Formula; Method; Remark; Result
W on N's site in free-standing monolayer h-BN; r²SCAN+rVV10; "depends on the cell's size; not checked against measurements"; formation energy when neutral (from bcc W and N2 gas) 11.61 eV
Ti_Te defect in a free-standing 2H-MoTe2 monolayer; DFT-HSE06; "a lower bound, as the guest's own compounds aren't counted; not checked against measurements"; "zero-charge defect formation energy, molybdenum-rich growth conditions, bulk hcp Ti as reference phase 1.44 eV; zero-charge defect formation energy, tellurium-rich growth conditions, bulk hcp Ti as reference phase 1.94 eV"
free-standing puckered GeS ML with S at one Ge site; DFT-HSE06; "the same atoms are lower as another defect; not checked against measurements"; "formation energy when neutral (from α-S and diamond-structure Ge) 1.51 eV; formation energy in charge state 0 with the chemical potentials at the Ge-rich limit 1.95 eV; formation energy in charge state 0 with the chemical potentials at the S-rich limit 1.07 eV"
Mg_W defect in a free-standing 2H-WSe2 monolayer; r²SCAN+rVV10; not checked against measurements; formation energy of the neutral defect relative to bulk hcp Mg and bulk bcc W 2.35 eV
in-layer Pt interstitial defect in free-standing ML 1T-PtSe2; rev-vdW-DF2; "the same atoms are lower as another defect; not checked against measurements"; "E_form (neutral, fcc Pt reference) 2.74 eV; formation energy in charge state 0 with the chemical potentials at the Pt-rich limit 2.74 eV; formation energy in charge state 0 with the chemical potentials at the Se-rich limit 3.62 eV"
K adatom defect in free-standing monolayer phosphorene; rev-vdW-DF2; "depends on the cell's size; a carrier spreads over the cell; not checked against measurements"; E_f(q = 0), μ_K = μ(bcc K) -1.06 eV
CH on Se's site in free-standing monolayer InSe; rev-vdW-DF2; not checked against measurements; formation energy when neutral (from graphite, H2 gas and solid Se) 3.43 eV
Ti_Hf in free-standing monolayer 1T-HfSe2; DFT-HSE06; "a lower bound, as the guest's own compounds aren't counted; not checked against measurements"; "zero-charge defect formation energy, hafnium-rich growth conditions, bulk hcp Ti as reference phase 0.90 eV; zero-charge defect formation energy, selenium-rich growth conditions, bulk hcp Ti as reference phase -3.75 eV"
free-standing puckered SnS ML with Zn at one Sn site; r²SCAN+rVV10; "a lower bound, as the guest's own compounds aren't counted; not checked against measurements"; "zero-charge defect formation energy, tin-rich growth conditions, bulk hcp Zn as reference phase -0.19 eV; zero-charge defect formation energy, sulfur-rich growth conditions, bulk hcp Zn as reference phase -0.95 eV"
Nb on Mo's site in free-standing monolayer MoS2 (2H) under 2% biaxial tension; rev-vdW-DF2; not checked against measurements; zero-charge formation energy from bcc Nb and bcc Mo metals -0.54 eV
CH at an sulfur site in freestanding monolayer 2H-WS2; r²SCAN+rVV10; "a carrier spreads over the cell; a lower bound, as the guest's own compounds aren't counted; not checked against measurements"; "E_form (neutral), W-rich, C from graphite and H from H2(g) 1.29 eV; E_form (neutral), S-rich, C from graphite and H from H2(g) 2.56 eV"
substitutional H on the Se site in freestanding GaSe monolayer; DFT-HSE06; "a lower bound, as the guest's own compounds aren't counted; not checked against measurements"; "neutral defect formation energy (Ga-rich, H from H2 gas) 1.87 eV; neutral defect formation energy (Se-rich, H from H2 gas) 3.29 eV"